First-principles data

TiSnO4 (space group Pmn21), neutral vacant tin site, 24-atom cell, chemical potentials of the pure elements by SevenNet-l3i5 (machine-learned potential) -> formation enthalpy 10.55 eV